Calculations on an O atom (neighbours Zn at 1.89 Å (which has 3 O), Ga at 1.89 Å (3 O), Zn at 2.08 Å (4 O), Zn at 2.10 Å (4 O); 2.57 Å from the defect) at an O vacancy (charge +1; the missing O was bonded to 1 Ga and 2 Zn; nearest metals Ga at 1.8 Å, Zn at 1.9 Å, Zn at 2.6 Å, Zn at 2.8 Å and Zn at 2.9 Å) in a-Ga-Zn-O (cation ratio Ga:Zn = 1:5) with LAK on r2SCAN geometries (remark: not checked against measurements; a learned potential made the glass; this form is never the stable one in HSE06) yield an isotropic ¹⁷O hyperfine constant a_iso of -60.8 MHz, a ¹⁷O hyperfine principal value (smallest in magnitude) of -51.4 MHz, a ¹⁷O hyperfine principal value (intermediate in magnitude) of -51.6 MHz and a ¹⁷O HFC tensor principal value of greatest magnitude of -79.5 MHz. With r²SCAN, we obtain for threefold-coordinated Si atom bonded to two Si and one O, close to the HfO₂/Si(001) interface (0.4 Å into the Si from interface 1, the upper (001) face of Si against HfO2, total charge +1, reaction: Si-H + H on an anion → bare Si + H2) (remark: one path at one site in one model; the end was held apart, and is no minimum; a doubtful saddle; no saddle lies above both ends; more than one step, with one saddle converged; only H's modes are counted; the same calculation in HSE06 missed its lab check) a ZPE correction to the forward barrier (H) of -0.167 eV, a zero-point energy of the transition state minus that of the reactant state, with deuterium of -0.118 eV, a ΔE_ZPE,rev (H) of 0.000 eV, a ZPE correction to the reverse activation energy (D) of 0.000 eV, a ZPE correction to the reaction energy (H) of -0.167 eV and a ZPE correction to the reaction energy (D) of -0.118 eV.